First-principles data

compound, symmetry, case, theory, remark, E_f [eV]
MgScHfFe, P4mm, "Hf_Fe⁰, vs. pure elements, 32 atoms/cell", HSE06, doubtful: it includes the strain energy of another functional's geometry, 2.16